transition-state theory on rev-vdW-DF2//r2SCAN+rVV10 run on bare TiN(100) slab, reaction [C4H9S]* + LaCp3 → C5H5* + [C4H9S]La(C5H5)2 (LaCp3 = tris(cyclopentadienyl)lanthanum) at a full inhibitor layer of butanethiol (bound by BuSH → C4H9S* + ½ H2; 5.6 per nm²), less one molecule per cell,, lateral cell area 1.78 nm², under 10 Pa of gas (remark: not checked against measurements; from a constrained structure, not a true saddle; the reference layer relaxed to a lower form; the top may be a constrained point on the way into the layer; with estimated vibrations) finished: Arrhenius activation energy of the reaction from the adsorbed state (250 °C) = 2.13 eV, log10 of the rate constant of the reaction from the adsorbed state in s⁻¹ (250 °C) = -7.5, log10 of the reaction probability per collision (250 °C) = -17.6
optB88-vdW//r2SCAN+rVV10 run on a-HfO₂ surface terminated by OH (6.7 nm⁻²), with Ru(dmbd)(CO)₂ chemisorbed through loss of CO from Ru(dmbd)(CO)₃, H2 adsorbed, supercell area of 1.19 nm² (remark: not checked against measurements; one patch of a glass that a learned potential made; the precursor's own reaction is doubtful) finished: molecular adsorption energy (negative if bound) = -0.14 eV
transition-state theory on ωB97M-V//r2SCAN+rVV10 run on amorphous SiO₂ surface bearing 4.1 OH groups per nm², Mo(CO)6 adsorbed on a full inhibitor layer of (dimethylamino)dimethyl(octyl)silane (bound by SiMe2(nOct)(NMe2) + H* → SiC10H23* + C2H7N; 2.8 per nm²), lateral cell area 1.45 nm², under 10 Pa of gas (remark: not checked against measurements; one patch of a glass that a learned potential made; the slab has a lower form; with estimated vibrations) finished: log10 of the equilibrium fractional coverage by the intact molecule, ignoring reactions (250 °C) = -5.3
transition-state theory on optB88-vdW//r2SCAN+rVV10 run on bare tungsten(110), reaction Ta(NtBu)(NMe2)3 → C10H26N4Ta* + H* (by C-H scission; Ta(NtBu)(NMe2)3 = (tert-butylimido)tris(dimethylamido)tantalum) at a full inhibitor layer of aniline (bound by aniline → C6H6N* + ½ H2; 2.7 per nm²), lateral cell area 1.48 nm², under 10 Pa of gas (remark: not checked against measurements; a product has no bond to the surface, and might desorb; an unconfirmed saddle; the inhibitors move aside, over an unknown barrier; with estimated vibrations) finished: log10 of the reverse rate constant in s⁻¹ (250 °C) = 8.3
transition-state theory on rev-vdW-DF2//r2SCAN+rVV10 run on Ru(0001)-(2×2)-O (0.25 ML, hcp sites), reaction O-[C3H9Si]* + Hf(NMe2)4 → O-Hf(NMe2)3* + [C3H9Si]NMe2 (Hf(NMe2)4 = tetrakis(dimethylamido)hafnium) at a full inhibitor layer of (dimethylamino)trimethylsilane (bound by SiMe3(NMe2) → SiC3H9* + C2H6N*; 1.1 per nm²), lateral cell area 1.76 nm², under 10 Pa of gas (remark: not checked against measurements; a higher saddle may lie on the way; an unconfirmed saddle; the separated products may be too high; with estimated vibrations) finished: log10 of the net rate per site in s⁻¹, ignoring competing reactions (150 °C) = -6.3, log10 of the net rate per site in s⁻¹, ignoring competing reactions (250 °C) = -6.2, log10 of the net rate per site in s⁻¹, ignoring competing reactions (350 °C) = -6.1